[RPBE//rev-vdW-DF2] H atom adsorbed on Mo(321) at an I precoverage of 5.4 nm⁻², surface cell area 1.11 nm² (remark: the same calculation in rev-vdW-DF2 missed its lab check on clean surfaces): formation energy w.r.t. H2 gas = -0.38 eV, E_ads − E_ads(clean surface), positive if weaker = 0.30 eV
[r2SCAN] an extra O atom in amorphous W64B20N16, mean over cells, at the highest saddle of the easiest endless path (remark: a learned potential made the glass): r_min from O to the host = 1.96 Å, coordination number of O = 3.3
[HSE06 ΔSCF on r2SCAN+rVV10 geometries] zb-ZnS(110) with one H2S per outermost Zn, 1/3 dissociated into SH + H, N atom (in C5H16NSi, which has no bond to the surface; bonded to H, 2 C and Si; donating an H bond to S) of reacted SiMe3(NMe2) (turned into C5H16NSi (with H from the slab, with no bond to the surface)), surface coverage 0.82 nm⁻² (remark: its lab check passed, but had no case like this; the surface is metastable, as it has a lower form; other products may be lower): N 1s binding energy (referenced to the vacuum level of the adsorbate-free surface, calibrated to one measured line) = 406.45 eV
[HSE06+D3(BJ)//r2SCAN+rVV10] supported W4 cluster on low-cristobalite SiO2(101) covered with OSiMe3 at 2.4 groups/nm² and OH at 2.4 groups/nm², most favorable adsorption geometry found, cluster unreacted with the surface (remark: the same calculation in r2SCAN+rVV10 missed its lab check; may include a change of the surface itself; an atom lies within the surface; rests on an intact structure that is metastable against reacting with the surface): E_b = [n E_adatom/slab − E_cluster/slab − (n − 1) E_slab]/n = 3.04 eV, E_b/n relative to isolated gas-phase atoms (positive = bound) = 3.72 eV, fragmentation energy into adsorbed clusters of 2 and 2 atoms = 4.87 eV
[LAK on r2SCAN geometries] a-In–Ga–Zn–O with cation ratio In:Ga:Zn = 2:1:2, O atom (bonded to 2 In and 1 Zn; 3.22 Å from the defect) at an O vacancy (charge +2; the missing O was bonded to 1 In, 1 Ga and 2 Zn; nearest metals Ga at 2.1 Å, Zn at 2.4 Å, In at 2.6 Å, Zn at 2.8 Å and In at 3.1 Å) (remark: such values missed their lab check; a learned potential made the glass; includes a lasting rearrangement of the glass): oxygen-17 quadrupolar coupling C_Q = 3.65 MHz
[PBEsol] B atom migration along the coincidence-matched Ir(111)/TiN(111) heterointerface with Ti-terminated TiN, near-coincidence 16:13 cell, rotated through 13.9°, TiN layer under 0.8% and 0.8% in-plane strain (remark: the same calculation in r2SCAN missed its lab check; an idealized interface): energy of substitutional B relative to the lowest-energy B configuration there = 1.08 eV, interstitial B energy relative to the most stable B site there = 0.00 eV
[r2SCAN] a-In–Ga–Zn–O with cation ratio In:Ga:Zn = 1:1:2, O atom (bonded to 1 In, 1 Ga and 2 Zn; 3.05 Å from the defect) at an O vacancy (charge +2; the missing O was bonded to 2 In, 1 Ga and 1 Zn; nearest metals In at 2.3 Å, Zn at 2.5 Å, Ga at 2.8 Å, In at 2.8 Å and Ga at 3.0 Å) (remark: not checked against measurements; a learned potential made the glass; without the cell's charged background, about 0.2 eV higher per unit of positive charge; with the core hole its sign may differ): initial-state O 1s core-level binding energy shift relative to the O average in the defect-free film = 0.29 eV, initial-state ΔBE(O 1s) vs. the same atom without the defect = -0.03 eV
[r2SCAN] a-In–Ga–Zn–O with cation ratio In:Ga:Zn = 2:1:3, O atom (bonded to 2 In, 1 Ga and 1 Zn; 3.35 Å from the defect) at an O vacancy holding one H (charge -1; as H on metal; the missing O was bonded to 2 In and 2 Zn; nearest metals Zn at 1.7 Å, In at 1.8 Å, Zn at 2.0 Å, In at 2.4 Å and In at 3.5 Å) (remark: such values missed their lab check; a learned potential made the glass; it may ionize in a larger cell; metals trap two of the electrons, and in HSE06 such forms are almost never as stable as charge +1): oxygen-17 quadrupolar coupling C_Q = 3.21 MHz, electric field gradient asymmetry parameter = 0.66
[r2SCAN+rVV10] bare (111)-oriented aluminum surface, Ti atom (bonded to 4 N, and to 2 Al of the surface) of intact adsorbed Ti(NMe2)4, surface coverage 0.91 nm⁻² (remark: partly dissociated, with a bond stretched by over 18%): shortest Ti-N bond distance = 1.91 Å, longest Ti-N bond distance = 2.29 Å, shortest Ti–Al bond length to the surface = 3.11 Å, largest Ti(adsorbate)–Al(surface) bond distance = 3.12 Å, z − z(top heavy atom of the adsorbate-free surface) = 2.9 Å
[rev-vdW-DF2] bare (111)-oriented silver surface, ordered monolayer of the carboxylic acid C7HF5O2 (R-COOH → RCOO* + ½ H2, R = pentafluorophenyl), Γ = 3.97 molecules nm⁻², 2/cell (remark: this kind of calculation missed its lab check; such changes were mostly too negative): ΔΦ = 1.05 eV
[r2SCAN] a-In-Zn-O (cation ratio In:Zn = 1:2), O atom (bonded to 1 In and 3 Zn; 3.81 Å from the defect) at interstitial H (charge -1; as a hydroxyl; nearest metals Zn at 2.5 Å, In at 2.8 Å, Zn at 2.9 Å, Zn at 3.1 Å and In at 3.1 Å) (remark: not checked against measurements; a learned potential made the glass; it may ionize in a larger cell; metals trap two of the electrons, and in HSE06 such forms are almost never as stable as charge +1; without the cell's charged background, about 0.2 eV higher per unit of positive charge; with the core hole its sign may differ): initial-state O 1s core-level binding energy shift relative to the O average in the defect-free film = -0.39 eV, initial-state ΔBE(O 1s) vs. the same atom without the defect = 0.05 eV
[r2SCAN with semicore states] a-In–Ga–Zn–O with cation ratio In:Ga:Zn = 10:1:1, In atom (bonded to 6 O at 2.01 to 2.56 Å), pristine, quenched model 7 (remark: such values missed their lab check, which had only other elements; a learned potential made the glass): ¹¹⁵In quadrupolar coupling constant C_Q = -355 MHz
[B3LYP-D4/C-PCM] second intermediate in the aqueous cleavage of the Si-H bond of Si-H at a corner of a ten-atom cage cut from silicon and capped with H, as on a (111) face (a cluster model of silicon) by NH2O⁻, 3 further explicit waters, etchant at 1 mol/L, associative path; at this point: with the bond broken and a new group on the center: distance between the central Si and the leaving H = 4.362 Å, silicon–oxygen distance in the new bond = 1.697 Å, angle between the newly bound group and the leaving group at the reaction center = 48 degrees
[PBE0-D3(BJ)/SMD//B3LYP-D4] aqueous cleavage of the Si-H bond of SiH-H on an edge of a ten-atom cage cut from silicon and capped with H, as on a (100) face (a cluster model of silicon) by water (helped by NH3), extra explicit waters: 3, etchant: 1 M, mechanism: associative (remark: this method missed its lab check): Gibbs free energy of the reactant complex relative to the separated reactants at 25 °C = 24.6 kJ mol⁻¹, first transition-state free energy with respect to infinitely separated reactants (silicon–oxygen bond formation and hydrogen transfer, 25 °C) = 72.1 kJ mol⁻¹, relative Gibbs energy of the intermediate adduct (25 °C, separated reactants taken as zero) = 53.6 kJ mol⁻¹, relative Gibbs energy of TS2 (Si-H cleavage and H transfer, 25 °C, separated reactants = 0) = 82.2 kJ mol⁻¹, relative Gibbs energy of the post-reaction complex (25 °C, separated reactants as zero) = -26.1 kJ mol⁻¹
[r2SCAN on HSE06 geometries] alpha-Al2O3 in R-3c, C on O's site next to Ca on Al's site, charge 0, spin 1/2, about C1 symmetry, nucleus: Al with 5 O at 1.85 to 1.99 Å and 1 C at 2.14 Å, 2.14 Å from the atom with the most spin (remark: this charge is never the stable one): ²⁷Al nuclear quadrupole coupling constant (NQCC) = -2.99 MHz, ∫(ρ↑ − ρ↓) dV over the atom's Voronoi cell = 0.045 electrons
[HSE06 band edges on the r2SCAN+rVV10 line-up] short-circuited LaNiO3/PbZr0.5Ti0.5O3/LaNiO3 (001) capacitor with a tetragonal P4mm film and LaO-terminated electrodes, thickness 17 cation planes, (Zr,Ti)O2 terminal planes, ordered Zr/Ti alloy, electrode cubic perovskite LaNiO3 matched to the film lattice, ideal abrupt monodomain model (remark: this method missed its lab check; the electrode is strained by up to 5.1%; sensitive to spin; carriers spilled into the film in r2SCAN+rVV10, so barriers and fields reflect a pinned band edge, not the interface): electron barrier Φ_e at the interface with negative bound polarization charge = 2.02 eV, electron injection barrier at the electrode to which the polarization points = 0.09 eV, Φ_p (P pointing away from the interface) = 1.55 eV, φ_Bp at the interface where P points from the film into the electrode = 3.48 eV
[DD-PBE0 on HSE06 geometries] zinc-blende GeSi, cobalt interstitial defect, an ordered alloy, charge 0, spin 3/2, about Td symmetry, nucleus: Co with 4 Si at 2.44 to 2.45 Å and 6 Ge at 2.80 to 2.81 Å, part of the defect and with the most spin: ∫(ρ↑ − ρ↓) dV over the atom's Voronoi cell = 1.765 electrons
[r2SCAN+rVV10] a-Si3N4 surface at coverages of 4.3 nm⁻² for NH2 and 4.3 nm⁻² for NH, etch step (*N)2(*NH)Si(OH) + H2O(g) → (*N)2Si(OH)2···*NH2 (H2O adding across the Si-N back bond (to *NH)), the Si of the starting SiON₃ unit, with bonds of 1.64 Å to O and 1.71, 1.79, 1.86 Å to N, 1.16 nm² cell (remark: not checked against measurements; one patch of a glass that a learned potential made; one site of one small amorphous model; the surface is metastable, as it has a lower form): reactant adsorption energy (negative if bound) = -0.74 eV
[TASK] near-interfacial V_Ge center in a SiO2-on-Ge(001) stack, 4.9 Å into the Ge from interface 1, at a site bonded to 4 Ge (remark: one site in one model; not converged with the cell's size; the same calculation in HSE06 missed its lab check): U_eff (q = 0) = 0.38 eV, U_eff (q = -1) = 0.33 eV, U_eff (q = -2) = 0.38 eV
[harmonic transition-state theory on optB88-vdW//rev-vdW-DF2] elementary step CH3CH2I* → CH3CHI* + H* on F-covered Rh(111) with 9.9 preadsorbed F atoms per nm², surface cell area 1.01 nm² (remark: the same calculation in rev-vdW-DF2 missed its lab check on clean surfaces' barriers): log10(k_f/s⁻¹) at 200 °C = 4.3, log10(k_f/s⁻¹) at 300 °C = 5.7, log10(k_f/s⁻¹) at 400 °C = 6.7
[PBEsol on rescaled r2SCAN geometries] hexagonal vanadium disilicide (VSi2) in P6_222, #180, interstitial sulfur diffusion, along the migration path, S displaces a host Si atom and occupies its site (remark: not checked against measurements; an unconverged hop may be higher; reaching this path from the most stable site may cost more): 3D migration energy barrier E_m without zero-point correction = 0.73 eV, 3D diffusion barrier with r2SCAN zero-point correction = 0.73 eV
[RPBE + defect scattering theory] hexagonal Al3Ir in P6_3/mmc, #194, complex of a nitrogen interstitial defect and an iridium monovacancy (remark: not checked against measurements; the lattice has imaginary phonons in one or more functionals; a host atom left its site as it relaxed; may depend on the cell's size): average residual resistivity per at.% over crystal directions, dilute limit = 77.6 μΩ cm per at.%
[DD-PBE0 on HSE06 geometries] zircon (ZrSiO4), complex of oxygen-site fluorine and a zirconium monovacancy, charge 0, spin 1/2, about C1 symmetry, nucleus: Zr with 8 O at 2.13 to 2.28 Å, 4.16 Å from the atom with the most spin (remark: this charge is never the stable one; the isotropic part is numerically unsure by about 3 MHz; the isotropic part lacks core polarization): a_iso(⁹¹Zr) = 0.82 MHz
[HSE06-D3(BJ)//r2SCAN+rVV10] Si(100)-(2×1), with one F on each dimer atom, etch step Cl(g) → Cl (on its neighbour Si), with none of the surface's bonds parted (the first reaction of Cl• near the Si-Si back bond of (*Si)2SiF2; once the site has reacted with 1 F2), 1.18 nm² cell (remark: this method missed its lab check on barriers; a barrierless path may exist; a lower path may exist; another bond may react more easily; its electronic state is in doubt; semilocal DFT tends to lower or remove radicals' barriers; the etchant has already bound at the start; the path was followed in a higher electronic state; the saddle may be that of another motion): activation barrier relative to the initial state = 0.43 eV
[rev-vdW-DF2] reaction Ru(CH2CHCHCH2)(PhEt)* → Ru(PhEt)* + CH2CHCHCH2* on Ru(0001) precovered with 3.8 NH per nm², 1.59 nm² cell, PhEt: ethylbenzene (remark: the barrier may be far too high, as the path may not begin at the reactant's lowest pose; DFT didn't follow the whole path): d_TS(Ru-C), breaking bond = 2.78 Å, magnitude of the imaginary frequency at the transition state in the rigid-slab approximation = 39 1/cm, net adsorbate charge at the transition state from Bader analysis = -0.66 e, ΔZPE‡ (forward) = -0.01 eV
[HSE06 on r2SCAN+rVV10 geometries] 2H-MoSe2 (P63/mmc) doped on the Se site to Sb/(Sb + Se) = 6.25% (2.0×10²¹ cm⁻³), bulk layered structure, periodically repeated neutral impurities, r2SCAN+rVV10 lattice of the pure host, spin-orbit coupling not included (remark: not checked against measurements; unreliable, as the coarse k-mesh may polarize the carriers falsely): M_tot per dopant = 0.85 μ_B, Sb magnetic moment = 0.12 μ_B, spin magnetic moment on the atoms coordinating Sb = 0.34 μ_B
[r2SCAN on HSE06 geometries] w-aluminum nitride, complex of aluminum-site scandium and aluminum-site yttrium, charge -1, spin 1/2, about C1 symmetry, nucleus: N with 4 Al at 1.87 to 1.93 Å, 3.62 Å from the atom with the most spin (remark: in a test radical the isotropic part was over 25% off the all-electron value): isotropic ¹⁴N hfcc = 16.8 MHz, ¹⁴N anisotropic hyperfine constant b (A∥ = a + 2b) = 0.96 MHz
[r2SCAN + T-matrix] rhombohedral indium gallium zinc oxide (ZnInGaO4) in R3m, #160, indium-site manganese, ordered configuration, +1 charge state, 3 unpaired spins (remark: not checked against measurements; the defect's scattering is probably a little low; a charged defect's resonance can depend on the cell's size; leaves out scattering by the defect's spin or reorientation; the change in the bonds probably reaches beyond the atoms calculated; the real, disordered material conducts heat much less well): frequency of the lowest phonon-scattering resonance, sharp or broad, determined from scattering phase shifts = 2.6 THz
[optB86b-vdW on r2SCAN geometries] cubic nickel monoaluminide (NiAl) in Pm-3m, #221, nickel-site scandium, chemical potentials bounded by the elemental phases or spontaneous vacancy formation, competing compounds not considered (remark: not checked against measurements): dissolution energy of Sc from bulk Sc (Ni-rich) = 2.03 eV, dissolution energy of Sc from bulk Sc (Al-rich) = 0.96 eV
[PBEsol] polar orthorhombic (Pca21) HfO2 with Ba on 6.25% of the cation sites and compensating vacancies on 3.12% of the O sites, film constrained in plane to the (111) net of the polar phase, biaxially strained by -2%, own lowest-energy orientation, alloy modeled by one Hf30Ba2O62 SQS (remark: not checked against measurements): computed band gap E_g (counting any defect levels) = 3.83 eV
[r2SCAN+rVV10//rev-vdW-DF2] reaction Si2Cl6* → 2 SiCl3* on Si-terminated tetragonal MoSi2(112) precovered with 16.9 Si per nm², surface cell area 1.24 nm² (remark: the same calculation in rev-vdW-DF2 missed its lab check on clean surfaces' barriers; the layer has a lower arrangement that the search missed; the surface itself rearranges; counts from the reactant's rearranged layer; a lower path, on which other bonds change too, may exist; DFT didn't follow the whole path): transition-state energy referenced to the vapor-phase reactant = 0.26 eV
[PBEsol on HSE06 geometries] monoclinic hafnium dioxide in P2_1/c, #14, complex of hafnium-site yttrium and a copper interstitial defect, charge +1, spin 1/2, about C1 symmetry, nucleus: Hf with 7 O at 2.05 to 2.20 Å and 1 Cu at 2.55 Å, 2.55 Å from the atom with the most spin: ∫(ρ↑ − ρ↓) dV over the atom's Voronoi cell = -0.004 electrons